Computed values

[rev-vdW-DF2] α-cristobalite SiO2(101) with 4.9 single silanols per nm², band of the antisymmetric Si-O stretch of O bonded to two Si (one mode per cell) at the reacting site after the step O-H* + Si(nPr)(OMe)3 → O-Si(OMe)3* + C3H8, 1.6 nm² cell (remark: such values missed their lab check in r2SCAN+rVV10; the product may have lower forms): harmonic vibrational frequency = 1117 cm-1